## La3SiN (space group P4/mbm)
r2SCAN+rVV10 results
reflectance at a wavelength of 450 nm: 45 %
reflectance at a wavelength of 550 nm: 45 %
reflectance at a wavelength of 633 nm: 43 %
reflectance at a wavelength of 650 nm: 43 %

## In3Ga8Sn (space group R3m)
DFT-r2SCAN results
reflectance at a wavelength of 450 nm: 92 %
reflectance at a wavelength of 550 nm: 92 %
reflectance at a wavelength of 633 nm: 92 %
reflectance at a wavelength of 650 nm: 92 %